Cd₂SSe [P3m1, no. 156]
functional: DFT-HSE06
calculated band gap: 1.71 eV